Crystal & Symmetry & Case & Method & Remark & Ionization energy [eV] & experiment \\
\hline
thortveitite-type Cd2As2O7 & C2/m & (110) surface, 11.1 Å film & GGA-PBEsol & - & 7.33 & - \\
ZnO (zinc oxide) & - & (10-10) slab, approx. thickness 11 Å, Ni instead of the outermost Zn & GGA-PBE & - & 5.45 & - \\
Bi2SbGaTe6 & Cm, monoclinic & two-dimensional crystal, 1 ML & DFT-LDA & doubtful & 5.30 & - \\
Sb2SeTe2 & R3m & sheet, 2 layers & HSE & doubtful & 4.70 & - \\
Sb2Ge3O9 & P63/m, hexagonal & two-dimensional crystal, 1 ML & rev-vdW-DF2 & - & 6.52 & - \\
chalcopyrite silver thiogallate & - & (110) surface plane, 8.2 Å thick film & rSCAN & - & 6.26 & - \\
GaAl4As5 & Imm2 & (100) surface, 8.0 Å film & GGA-PBEsol & - & 5.31 & - \\
LaAgZnAs2 & P3m1, trigonal & (11-20) surface plane, 6.4 Å thick film & GGA-PBEsol & - & 3.99 & - \\
4H-silicon carbide & P63mc, hexagonal & (10-10) surface plane, 5.3-Å-thick slab passivated with hydrogen & GGA-PBEsol & - & 5.08 & - \\
CdCl2 & R-3m & sheet, 3 layers & rev-vdW-DF2 & - & 8.10 & - \\
ZrGeO4 (zirconium germanate) & I-4m2, tetragonal & (100) surface plane, 7.7 Å thick film & optB86b-vdW & - & 6.85 & - \\
Li4NF & I41/a, tetragonal & (001) surface plane, 7.4 Å thick film & LAK & - & 2.57 & - \\
SnGeSe4 & P2/m & sheet, 2 layers & r²SCAN+D3(BJ) & - & 5.99 & - \\
zinc-blende GaAs & F-43m & (110) surface, 10.2 Å film & GGA-PBE & - & 4.94 & ionisation energy = 5.5 eV (zinc blende, single crystal, (110) face, cleaved in UHV) \\
zinc-blende AlAs & F-43m & (110) surface, 22.3 Å film & HSE06@PBE & - & 5.73 & AlAs (F-43m): ionisation energy = 6 eV \\
SrMgF4 (strontium magnesium fluoride) & Cmc21, orthorhombic & (010) surface plane, 14.7 Å thick film & GGA-PBE & - & 7.93 & - \\
LiBC5 & Amm2, orthorhombic & (010) surface plane, 11.5 Å thick film & r²SCAN & - & 5.33 & - \\
WTiO4 & Imm2 & (100) surface, 4.0 Å film & GGA-PBE & - & 4.52 & - \\
GaAl4P4As & R3m, rhombohedral & (11-20) surface plane, 3.9 Å thick film & AM05 & - & 5.69 & - \\
beta-gallium(III) selenide & - & (010) surface plane, 11.7 Å thick film & GGA-PBEsol & - & 5.40 & - \\
TiSnO4 & I-4m2, tetragonal & (100) surface plane, 3.8 Å thick film & DFT-LDA & - & 8.05 & - \\
sphalerite-type cadmium selenide & - & (110) surface plane, 6.6 Å thick film & GGA-PBE & - & 5.66 & CdSe (phase not stated): ionisation energy = 6.62 eV (single crystal, (110) face, 1x1 surface) \\
ordered In0.8Ga0.2Sb & I-4m2, tetragonal & (100) surface plane, 4.6 Å thick film & optB88-vdW & - & 4.94 & - \\
SnGeBi2Sb2Te8 & - & two-dimensional crystal & HSEsol & doubtful & 4.68 & - \\